SiH2 + SiH dissociation channel of the isolated Si2H3 molecule, parent molecule: disilenyl radical
functional: ωB97M-V//ωB97X-D3(BJ)
remark: not checked against measurements
BDE at 0 K: 2.34 eV

the gas-phase dissociation RhH3 → RhH2 + H
functional: B2GP-PLYP-D3(BJ)//ωB97X-D3(BJ)
remark: not checked against measurements
BDE at 0 K: 2.87 eV

gas-phase dissociation NHiPr → MeCH=NH + CH3, parent molecule: isopropylaminyl radical
functional: CCSD(T)//ωB97X-D3(BJ)
remark: not checked against measurements
BDE at 0 K: 0.66 eV

gas-phase dissociation Me2C=CH2 → CH3CCH2 + CH3, parent molecule: isobutene
functional: r²SCAN-D4//ωB97X-D3(BJ)
remark: not checked against measurements
BDE at 0 K: 3.82 eV

splitting of LiBr(g) into atomic lithium and atomic bromine
functional: CCSD(T)//ωB97X-D3(BJ)
remark: not checked against measurements
BDE at 0 K: 4.20 eV

gas-phase dissociation MoO2Cl2(SMe2) → MoOCl2(SMe2) + O
functional: B2GP-PLYP-D3(BJ)//ωB97X-D3(BJ)
remark: not checked against measurements; a ground state's spin is unsure
BDE at 0 K: 5.86 eV

the gas-phase dissociation TiF4(C2H4) → TiF4 + C2H4
functional: PBE0-D3(BJ)//ωB97X-D3(BJ)
remark: not checked against measurements
BDE at 0 K: 0.14 eV

reaction C2F5CH=CH2(g) → CF3CFCHCH2(g) + F(g), parent molecule: 3,3,4,4,4-pentafluoro-1-butene
functional: PBE0-D3(BJ)//ωB97X-D3(BJ)
remark: not checked against measurements
BDE at 0 K: 4.18 eV

Fe(O2CH) + O2CH dissociation channel of the isolated Fe(O2CH)2 molecule
functional: B2GP-PLYP-D3(BJ)//ωB97X-D3(BJ)
remark: not checked against measurements; a ground state's spin is unsure
BDE at 0 K: 5.10 eV

gas-phase dissociation TeH(iPr) → TeH + iPr
functional: r²SCAN-D4//ωB97X-D3(BJ)
remark: not checked against measurements
BDE at 0 K: 1.83 eV

gas-phase dissociation MoCl4(NEtMe) → MoCl4 + NEtMe
functional: B2GP-PLYP-D3(BJ)//ωB97X-D3(BJ)
remark: not checked against measurements
BDE at 0 K: 2.12 eV

gas-phase dissociation toluene → Ph + CH3
functional: B2GP-PLYP-D3(BJ)//ωB97X-D3(BJ)
remark: not checked against measurements
BDE at 0 K: 4.35 eV

the gas-phase dissociation H2SO4 → HOSO3 + H, parent molecule: sulfuric acid
functional: CCSD(T)//ωB97X-D3(BJ)
remark: not checked against measurements
BDE at 0 K: 4.69 eV

cleavage of the SO2–O bond in gas-phase SO3
functional: ωB97M-V//ωB97X-D3(BJ)
remark: not checked against measurements
BDE at 0 K: 3.43 eV

gas-phase dissociation InMe(CF3) → In(CF3) + CH3
functional: CCSD(T)//ωB97X-D3(BJ)
remark: not checked against measurements
BDE at 0 K: 0.87 eV

the gas-phase dissociation Ir(thd)(CO) → Ir(CO) + thd, thd: 2,2,6,6-tetramethyl-3,5-heptanedionato
functional: B2GP-PLYP-D3(BJ)//ωB97X-D3(BJ)
remark: not checked against measurements
BDE at 0 K: 3.85 eV